Calculated properties

RPBE ΔSCF on r2SCAN+rVV10 geometries gives an I atom (bonded to Si, and to 2 Ni of the surface) of intact adsorbed SiI4 on pristine NiSi(010) in the Pnma setting with b as the smallest lattice parameter (at a coverage of 0.89/nm²) (remark: its lab check passed, but had no case like this; the thin slab distorts; the surface is metastable, as it has a lower form; partly dissociated, with a bond stretched by over 18%; at best metastable, as a reacted form is lower) a core-level I 3d5/2 binding energy (from the Fermi level, calibrated to one measured line) of 619.52 eV.

PBEsol ΔSCF on r2SCAN+rVV10 geometries predicts that an I atom (in I3Si; bonded to Si; one of 2 alike) of reacted SiI4 (split into I3Si (on Hf and O) and I (on Hf)) on hydroxylated monoclinic HfO2(-111), with 2.3 terminal OH and 2.3 bridging OH per nm² (coverage 0.76 per nm²) (remark: its lab check passed, but had no case like this; other products may be lower) has a core-level I 3d5/2 binding energy (from the vacuum level of the adsorbate-free surface, calibrated to one measured line) of 625.53 eV.

PBEsol ΔSCF on r2SCAN+rVV10 geometries predicts that an I atom (bonded to 2 Zr of the surface) of reacted TiI4 (split into I3Ti (on O and Zr) and I (on Zr)) on clean monoclinic ZrO₂(-111) surface (at a coverage of 0.75/nm²) (remark: its lab check passed, but had no case like this; other products may be lower) has a core-level I 3d5/2 binding energy (from the vacuum level of the adsorbate-free surface, calibrated to one measured line) of 623.98 eV.

PBEsol ΔSCF on r2SCAN+rVV10 geometries predicts that an I atom (bonded to Al; accepting 2 H bonds from O; one of 3 alike) of intact adsorbed AlI3 on hydroxylated α-Al₂O₃ (0001) facet with bridge-bonded OH at a surface concentration of 15.3/nm² (at a coverage of 0.73/nm²) (remark: its lab check passed, but had no case like this) has a core-level I 3d5/2 binding energy (from the vacuum level of the adsorbate-free surface, calibrated to one measured line) of 622.86 eV.

RPBE ΔSCF on r2SCAN+rVV10 geometries gives an I atom (bonded to 3 Mo of the surface; one of 4 alike) of reacted SiI4 (split into Si (on Mo) and 4 × I (on Mo)) on clean (110) surface of molybdenum (at a coverage of 0.89/nm²) (remark: its lab check passed, but had no case like this; other products may be lower) a core-level I 3d5/2 binding energy (from the Fermi level, calibrated to one measured line) of 620.11 eV.

PBEsol ΔSCF on r2SCAN+rVV10 geometries gives an I atom (in H2ISi; bonded to Si) of reacted SiH2I2 (split into H2ISi (on As) and I (on Ga)) on clean GaAs(110) (at a coverage of 0.74/nm²) (remark: its lab check passed, but had no case like this; other products may be lower) a core-level I 3d5/2 binding energy (from the vacuum level of the adsorbate-free surface, calibrated to one measured line) of 625.41 eV.